First-principles data

## SnCd2SiAs4 (I-4)
r2SCAN results
volume per atom: 26.1 Å3/atom

## beta-Ga2O3 (C2/m)
B3PW91 results
calculated minimum direct energy gap: 4.431 eV
measured: smallest direct gap 4.9 eV (β, ARPES)

## ordered Sn0.4Si0.4Ge0.2 (R3m), -1.6% uniaxial deformation along [0001]
GFN1-xTB (tight binding) results
E(ε) − E(0): 1.860 meV atom⁻¹
uniaxial normal stress (compression negative): -1.450 GPa

## BaCaOSe (P63mc), on the lattice of BaCaOS
BEEF-vdW results
calculated bandgap energy: 3.25 eV

## CuLi5O4 (C2/m), (100)-plane biaxial strain: -1.5%
HSE06 results
calculated minimum direct energy gap: 3.180 eV
E(ε) − E(0): 2.350 meV atom⁻¹
average in-plane stress (σxx + σyy)/2 (tensile > 0): -2.727 GPa

## MnMgC2O6 (R-3)
HSE06 results
E_f: -1.94 eV per atom

## wurtzite SiGe (P63mc), at 4 GPa
AM05 results
volume per atom: 20.7 Å3/atom

## HgSr2I4 (R-3m)
r2SCAN results
remark: doubtful: it includes the strain energy of another functional's geometry
E_f: -1.76 eV per atom

## AuNi7 (Fm-3m)
PBEsol+DMFT results
calculated bandgap energy: 0.00 eV

## AgCsC2 (P4_2/mmc)
PET-MAD-S 1.6 (machine-learned potential) results
volume per atom: 30.5 Å3/atom

## Rh4V (I4/m)
PBEsol results
lowest ω_opt(Γ) (< 0 if imaginary): 154.4 cm^-1

## SnNiCoMn (F-43m), same cell size and shape as MnCoNiAl
PBEsol results
density of states within about 0.2 eV of the Fermi energy: 0.851 states/eV per atom
mean Fermi velocity ⟨vF⟩: 3.268 10⁵ m/s
spin polarization near the Fermi level: -42.48 %
largest local spin magnetic moment μ_spin: 3.078 μB

## WNbZrN3 (P-3m1)
PBEsol results
bulk elastic modulus: 324 GPa

## RuPbTeO6 (P312), (0001)-plane biaxial strain: -2%
PBEsol results
remark: without LO-TO splitting
highest Γ-point phonon frequency: 639 cm^-1

## NbSe4 (P4/mcc)
PBEsol results
bulk elastic modulus: 56 GPa

## Ga3AgAs2Te2 (P-4m2)
PET-MAD-S 1.6 (machine-learned potential) results
c44: 28.34 GPa
ν_VRH: 0.297
aggregate compressional wave velocity VP: 3.905 km s⁻¹
vt (polycrystal): 2.100 km s⁻¹
θD from the mean sound velocity: 233.8 K